Simulation summary

[DFT-PBE] orthorhombic PdSi (010), 6.9 Å slab: mean distance to the nearest neighbour = 2.397 Å, distance between the film's outermost nuclei = 4.911 Å, shortest distance between two atoms = 2.372 Å
[PBE+D3(BJ)] MnZnPCl [R3m], two-dimensional crystal, 3 ML (remark: not the ground state; doubtful): work function = 4.6 eV
[DFT-PBEsol] SnSiO4 [I41md]: electron effective mass = 0.28 m_e
[DFT-r2SCAN] Nb3MoN4 [Pmm2]: lattice constant a = 2.939 Å, lattice constant b = 5.716 Å, lattice constant c = 5.076 Å
[DFT-r2SCAN] Na5C3N6 [Im-3m], O substitutional on C (O_{C}), substituted fraction x = 1/6 (remark: doubtful): density of states within about 0.4 eV of the Fermi level = 0.326 states/eV per atom
[DFT-PBE] B2AlAsSb2 [P3m1] (remark: doubtful: it includes the strain energy of another functional's geometry): formation energy = 0.2 eV/atom
[LAK] PtS2 [P-3m1], two-dimensional crystal, 1 monolayer: calculated smallest direct gap = 2.342 eV
[SevenNet-l3i5 (machine-learned potential)] ZrTiO4 (100) [C2/m], 5.1 Å slab: surface energy = 1.0 J/m2
[HSE06@PBE] BiSbTe3 [R3m], two-dimensional crystal, 1 monolayer (remark: doubtful): electron affinity = 4.1 eV
[WC] Co2GeSi [P21], (001) surface, 9.0 Å film: work function = 4.4 eV
[HSE06@PBE] PAsO4 [Pnma], two-dimensional crystal, 2 ML: ionization potential = 10.1 eV
[SevenNet-l3i5 (machine-learned potential)] Hf2TiSnO8 [Immm], neutral Ti-on-Hf antisite (Ti_{Hf}), 24-atom cell, chemical potentials of the pure elements: formation energy = 1.7 eV
[HSE06@PBE] Ga6Al2P7As [P3m1], neutral P-on-Ga antisite (site 2 of 6), 48-atom cell (remark: doubtful): calculated widest gap near the Fermi level = 0.603 eV
[DFT-PBE] SnGe2SiO8 [Cmm2], Ga substitutional on Ge (Ga_{Ge}) (site 1 of 2), substituted fraction x = 1/4: lattice constant a = 6.336 Å, lattice constant b = 6.489 Å, lattice constant c = 5.908 Å, mean distance from the doped site to its 6 nearest neighbours = 1.990 Å, change in volume per atom = 1.395 %
[LDA (VWN)] HfSnSe3Te [P3m1], Cl substitutional on Se (Cl_{Se}) (site 1 of 3), with 16.7% chlorine: density of states within about 0.4 eV of the Fermi level = 0.293 states/eV per atom
[DFT-PBE] TiMo7N8 [P3m1], neutral Mo vacancy defect (Vac_{Mo}) (site 1 of 3), supercell of 32 atoms: density of states within about 0.4 eV of the Fermi level = 0.453 states/eV per atom
[DFT-PBEsol] IrInBi [F-43m], (110) surface, 4.6 Å film: work function = 4.2 eV
[DFT-PBE] WC-type TaN (11-20), 8.9 Å slab: mean distance to the nearest neighbour = 2.163 Å, distance between the film's outermost nuclei = 7.203 Å, shortest distance between two atoms = 2.067 Å
[DFT-PBEsol] Na2SO4-V (010), 4.9 Å slab: ionization potential = 6.4 eV
[MACE-MPA-0+D3(BJ) (machine-learned potential)] AlIn5Ga2Te3Se5 [Pm]: bulk modulus = 27 GPa
[AM05] GaAl5N6 [Cm]: calculated widest gap near the Fermi level = 3.579 eV, calculated gap between filled and empty levels = 3.579 eV
[DFT-r2SCAN] RuCoNiPdSi8 [R3m]: volume = 14 Å³/atom
[SevenNet-l3i5 (machine-learned potential)] alpha-cristobalite SiO2 (001), 8.8 Å slab: surface energy = 1.9 J/m2 [measured: SiO2 (amorphous): mean surface energy 0.27 J/m² (surface enthalpy)]
[DFT-PBEsol] FeB-type YNi (010) [Pnma], 8.1 Å slab: work function = 3.5 eV
[DFT-PBEsol] FeCSe3 [R-3c], Al substituting for C, 1 in 6: density of states within about 0.4 eV of the Fermi level = 0.589 states/eV per atom, spin polarisation near the Fermi level = -0.25 %, net spin moment of the cell = 8.576 μB, largest spin moment on one atom = 2.214 μB
[DFT-PBE] AlNbO4 [Cmmm], (010) surface, 12.9 Å film: electron affinity = 5.6 eV
[DFT-PBE] tetragonal AgGaS2 (110), 4.1 Å slab: calculated band gap = 2.4 eV [measured: bulk AgGaS2 (I-42d): band gap 2.73 eV (direct)]
[DFT-PBE] InGaAl2P4 (010) [Cm], 7.9 Å slab: electron affinity = 4.2 eV
[PET-MAD-S 1.6 (machine-learned potential)] ZrCuSi2 (100) [P4/nmm], 7.4 Å slab: surface energy = 2.0 J/m2
[DFT (LDA)] Ge2SSe [P21/m]: hole mass (harmonic mean over directions) = 0.414 m_e, shear modulus (Hill average) = 28.21 GPa, Young's modulus (Hill average) = 69.48 GPa, Poisson's ratio (Hill average) = 0.231
[DFT-PBEsol] Ru3Pt (100) [Imm2], 6.8 Å slab: surface energy = 3.3 J/m2
[DFT-PBE] TaGeSi (0001) [P3212], 6.6 Å slab: surface energy = 2.1 J/m2